Simulation summary

formula, case, theory, e²qQ/h of ²⁷Al [MHz], Voronoi spin population of the atom [electrons]
alpha-alumina, "As_Al, charge -1, spin 1/2, about C3 symmetry, nucleus: Al with 6 O at 1.79 to 1.99 Å, 3.94 Å from the atom with the most spin, mean of 3 alike", DD-PBE0 on HSE06 geometries, -5.60, 0.001